Simulation summary

| compound | case | method | remark | result |
|---|---|---|---|---|
| reaction Si3H8* + I* → SiH3SiH2SiH2* + HI* on Sc/Si-terminated ScSi(010) (axes c < a < b) | - | RPBE//rev-vdW-DF2 | not checked against measurements; an adsorbate has partly split | ΔE of reaction with adsorbates at infinite separation 2.13 eV |
| LaF3(0001) | ligand transfer F* + B(NMe2)3 → NMe2* + BF(NMe2)2, which hands NMe2 to a top La atom (originally bonded to 9 F), 1.33 nm² cell | ωB97M-V//r2SCAN+rVV10 | not checked against measurements; other bonds change too | reaction energy from the separated reactants to the separated products 1.20 eV; reaction energy before product desorption, relative to the separated reactants 0.71 eV; energy of the desorbed gaseous product relative to its adsorbed state 0.49 eV |
| unpassivated β-Ga2O3 (010) surface | etch step (*F)(*O)2(*OH)GaF2 → the surface without it + GaF3(g) (GaF3 leaving; once the site has reacted with 3 HF), 1.37 nm² cell | rev-vdW-DF2//r2SCAN+rVV10 | not checked against measurements; other bonds change too; the surface is metastable, as it has a lower form | reaction energy for infinitely separated products 3.33 eV; energy required to desorb the volatile reaction product 2.67 eV |
| the reaction CHCC(O)CHCHCC* → CCCHCHCO* + CHC* on Rh(100) | - | optB88-vdW//rev-vdW-DF2 | not checked against measurements | ΔE of reaction with adsorbates at infinite separation -0.54 eV |
| the reaction SiHCl3* → SiHCl2* + Cl* on Si-terminated CoSi2(111) precovered with 5.4 Co per nm² | 1.12 nm² cell | rev-vdW-DF2 | not checked against measurements; it may split as it lands | ΔE of reaction with adsorbates at infinite separation -1.59 eV |
| the reaction SiCHCH2* → CH2CH* + Si* on Al/Cu-terminated θ-CuAl2(101) | - | optB88-vdW//rev-vdW-DF2 | not checked against measurements | ΔE of reaction with adsorbates at infinite separation -0.15 eV |
| step c-[CH(O)CH2CH2CHCHCH2CH2CH](ad) → cod(ad) + O(ad) on the (100) facet of Ir | cod: 1,5-cyclooctadiene | rev-vdW-DF2 | not checked against measurements | ΔE of reaction with adsorbates at infinite separation -0.53 eV |
| otherwise bare GaSb(110) | reaction Al(CH3)2* → AlCH3* + CH3* (decomposition of an adsorbed fragment; the group's CH3 moves to a surface Ga atom that is bonded to its site, and its Al atom bonds to a surface Ga atom that is bonded to its site) at two bonded surface atoms (Ga-CH3 and Sb-Al(CH3)2), 1.58 nm² cell | ωB97M-V//r2SCAN+rVV10 | not checked against measurements; the surface rearranged as it relaxed | reaction energy (negative = exothermic) 0.61 eV |